DFT results

Cd$_3$Hg$_3$Se$_2$TeS$_3$ (space group Cm, No. 8) was studied in HSE12 (remark: doubtful: it includes the strain energy of another functional's geometry), where its ΔE$_{mix}$ vs. Cm Cd$_3$Hg$_3$Se$_2$Te$_4$ and Cm Cd$_3$Hg$_3$Se$_2$S$_4$ equals 19.30 meV per atom.